Within HSE06 hybrid DFT, interstitial H in amorphous In-Al-Zn-O with an In:Al:Zn atomic ratio of 3:1:2 (local coordination 2 In, mean of 4 sites) (remark: a learned potential made the glass; not checked against measurements; in r2SCAN it would probably ionise first at some sites; a larger cell would probably lower r2SCAN's barrier at most sites) is found to have an easiest single-hop barrier for conversion of metal-bound hydrogen to hydroxyl, charge state -1 of 1.30 eV.